{"formula": "solid C3H12BN (SMILES [BH3-][N+](C)(C)C)", "case": "molecular crystal in the R3m structure, primitive cell of 1 formula unit", "xc": "rev-vdW-DF2", "remark": "this method missed its lab check on differences between like compounds", "zero-point energy difference (gas − solid) [kJ mol⁻¹]": -4.1}
{"formula": "solid CH8BN (SMILES [BH3-][NH2+]C)", "case": "molecular crystal, space group Pnma, Z = 4", "xc": "rev-vdW-DF2", "remark": "this method missed its lab check on differences between like compounds", "zero-point energy difference (gas − solid) [kJ mol⁻¹]": -5.3}
{"formula": "sublimation of 1/2 mol of solid Nb2Cl10 to give 1 mol of gaseous NbCl5", "case": "P21/c molecular crystal with 2 formula units in the primitive unit cell", "xc": "rev-vdW-DF2", "remark": "this method missed its lab check on differences between like compounds", "zero-point energy difference (gas − solid) [kJ mol⁻¹]": -2.3}
{"formula": "solid W(acac)(OMe)3O", "case": "P21/c molecular crystal with 4 formula units in the primitive unit cell", "xc": "rev-vdW-DF2", "remark": "this method missed its lab check on differences between like compounds", "zero-point energy difference (gas − solid) [kJ mol⁻¹]": -5.0}